## peroxide center from intrinsic hole trapping (q = +2) in low-density amorphous InGaZnO4 at 4.75 g/cc, Fermi level at the conduction band minimum, against the perfect film
HSE06 results
remark: a learned potential made the glass; not checked against measurements, and a related check on crystals missed
standard deviation over sites at the top of the valence band of the formation energy (charge +2): 0.21 eV

## gas-phase dissociative ionization e⁻ + Ti(MeCp)F3 → Ti(MeCp)F2 + F⁺ + 2 e⁻
B2GP-PLYP-D3(BJ)//ωB97X-D3(BJ) results
remark: not checked against measurements
thermochemical threshold at 0 K: 22.80 eV

## one Ca atom on free-standing pristine monolayer 1H-WS2, where it lands
r2SCAN+rVV10 results
remark: the spin state depends on the k-mesh
Ca magnetic moment (Hirshfeld): 0.65 μ_B
total spin moment of the cell: 2 μ_B

## K at the Σ9 (221)[1-10] symmetric tilt grain boundary in fcc Au, most stable site, one solute atom per 0.77 nm²
r2SCAN results
shortest K-Au distance from the solute: 3.11 Å
QTAIM charge of the K solute: 0.74 e
Voronoi polyhedral volume of the K solute atom: 23.4 Å^3

## H_i defect in amorphous In-Ga-Zn oxide, cation ratio In:Ga:Zn = 1:3:6, E_F at CBM, ½H2 as reference state, 154-atom structure no. 8
DD-PBE0 results
remark: a learned potential made the glass; not checked against measurements
formation energy of the most favorable site in the +1 charge state: -0.41 eV
lowest formation energy over sites at charge -1, considering only hydride configurations at -1: -0.01 eV

## TiN(111)/Hf0.5Zr0.5O2 (orthorhombic)/TiN(111) + 5.6 O/nm², Cl on O's site (1.6 Å into the orthorhombic Hf0.5Zr0.5O2 from the electrode's outer plane that the polarization points away from; nearest its centre are Cl at 0.0 Å, Ti at 2.4 Å and Ti at 2.5 Å) in a stack
PBEsol on r2SCAN geometries results
remark: atoms' shifts narrowly missed their lab check; one small model of the interface; the oxide has a head-to-head domain wall
defect-induced initial-state Ti 2p core-level shift for one atom 2.4 Å from the defect center: -0.49 eV
defect-induced initial-state Ti 2p core-level shift for one atom 2.5 Å from the defect center: -0.29 eV
defect-induced initial-state Zr 3d core-level shift for one atom 2.5 Å from the defect center: 0.02 eV
defect-induced initial-state Ti 2p core-level shift for one atom 2.6 Å from the defect center: -0.28 eV
defect-induced ΔE_B(O 1s) (initial state, one atom 2.8 Å from the defect center, lower of 2 distinct values there): -0.07 eV
initial-state O 1s core-electron binding energy shift (ΔCEBE) induced by the defect on one atom lying 2.8 Å from its centre, the higher in value of 2 classes at that radius: 0.05 eV

## TaPd2 (Immm, no. 71)
LAK results
remark: not checked against measurements
G/A (ballistic) across (111): 0.873 ×10¹⁵ S/m²
ballistic conductance per area, mean over all planes: 0.777 ×10¹⁵ S/m²

## La in place of Hf paired with a vacancy of O at the 180° domain wall on (100) in polar orthorhombic (Pca21) HfO2, with the tetragonal pattern kept and the polar layers in register, charge +1, defect at (0, 0, 0) and (0.25, -0.25, -0.25) of the non-polar parent's cell, 3-fold O site, one defect per 51 Å² of wall
r2SCAN+rVV10 results
remark: not checked against measurements; the wall slides freely from some places; the fixed cell favours places midway through a step; the wall is held partway through a step, so it depends on the defects' spacing; uncorrected for its images' field, which can attract the wall
defect–wall interaction energy, with attraction counted as positive: 0.183 eV

## the gas-phase dissociation P(OEt)2 → P(OEt) + OEt
PBE0-D3(BJ)//ωB97X-D3(BJ) results
remark: not checked against measurements; a structure keeps a stray imaginary mode
bond dissociation energy at 0 K: 3.40 eV

## loss of one H atom from adsorbed CH3CH2CH2 to the Cu(111) surface, leaving CH3CHCH2* and H*
r2SCAN+rVV10//rev-vdW-DF2 results
remark: not checked against measurements
reaction energy for separately adsorbed reactants and products: -0.05 eV

## fragmentation of an isolated Ti(NH2)3 molecule into Ti(NH2)2⁻ and NH2 upon electron attachment
PBE0-D3(BJ)//ωB97X-D3(BJ) results
remark: not checked against measurements
thermochemical threshold at 0 K: 3.66 eV

## the reaction CH2NCH* → CH2N* + CH* on Si-terminated TaSi2(10-12)
RPBE//rev-vdW-DF2 results
remark: not checked against measurements; the surface itself rearranges
reaction energy for separately adsorbed reactants and products: -0.62 eV